Computed values

Mg₄La₂PtCu(010) surface [Amm2, #38], 8.7-Å-thick slab
functional: PBEsol
remark: doubtful
DOS within ~0.2 eV of EF: 0.710 states/eV per atom

SrPd₂Al(100) surface [Pmmn, #59], 8.6-Å-thick slab
functional: LDA
remark: doubtful: it includes the strain energy of another functional's geometry
surface energy: 1.22 J m⁻²

TiNi₇ [P6̄m2, #187], neutral Ti on the Ni site (Ti_Ni) (site 1 of 3), nickel-rich, 24 atoms/cell
functional: PBEsol
formation energy: -0.66 eV

Ir₄Cu₃O₁₂ [Im3̄, #204], substitutional Fe on the Ir site (Fe_Ir), on 1 of 8 sublattice sites
functional: HSE06
remark: doubtful: the cell isn't fully relaxed
DOS within ~0.4 eV of EF: 0.112 states/eV per atom
spin polarisation of the electronic states near the Fermi level: -41.48 %
total magnetic moment per cell: 11 μ_B
highest spin magnetic moment among all atomic sites: 4.132 μ_B

ordered Ta₀.₈Nb₀.₂Ir [P4/mmm, #123]
functional: PET-OMat-S (machine-learned potential)
remark: without LO-TO splitting
highest optical phonon frequency at Γ: 202 cm⁻¹

CaPtGe(100) surface [Imm2, #44], 4.3-Å-thick slab
functional: HSE06
computed bandgap energy: 0.00 eV

IrGe₄ [P3₁21, #152]
functional: HISS
DOS within ~0.4 eV of EF: 0.149 states/eV per atom

Pt₄AuSn [P2₁/m, #11], substitutional Ag on the Pt site (Ag_Pt) (next to 1 Au, 10 Pt and 1 Sn), on 1 of 16 sublattice sites
functional: MS0
DOS within ~0.4 eV of EF: 0.503 states/eV per atom

Ru4Co3Au2 [Fmm2]
functional: PBEsol
remark: not the ground state
formation enthalpy: 0.26 eV per atom

CsVS3, (100) film, about 10 Å thick (on the ordered crystal's own axes)
functional: HSE06
remark: doubtful: this k-mesh is coarse for a metal
electron affinity (EA): 4.39 eV

Sn₃As₂Se₆ [P3̄, #147], substitutional Ag on the Sn site (Ag_Sn) (6-fold site), on 1 of 9 sublattice sites
functional: PBEsol
DOS within ~0.4 eV of EF: 0.198 states/eV per atom

InGaAlAs₃ [C2, #5], substitutional Sb on the As site (Sb_As) (next to 1 Al, 1 Ga and 2 In), on 1 of 18 sublattice sites
functional: N12
remark: doubtful: it includes the strain energy of another functional's geometry
ΔE_sub: 0.63 eV

ZrRuNiIn(110) surface [F4̄3m, #216], 9.0-Å-thick slab
functional: HSE06
E_vac − EF: 4.08 eV

MgAl₂Se₄ [P4̄2m, #111], substitutional As on the Se site (As_Se), on 1 of 16 sublattice sites
functional: HSE06
a-axis length: 5.457 Å
unit-cell parameter c: 6.004 Å
average nearest-neighbor distance at the 3-coordinate dopant site: 2.490 Å
lattice volume change on a per-atom basis: 0.710 %

Sr2Ti2As2OF2 [I4/mmm], (100) surface, 6.0 Å film
functional: PBEsol
DOS within ~0.2 eV of EF: 0.667 states/eV per atom

In₃SeF₇, substitutional Cl on the F site (Cl_F) (site 1 of 3) in a sheet, on 1 of 21 sublattice sites
functional: r²SCAN
remark: doubtful
electron affinity (EA): 4.16 eV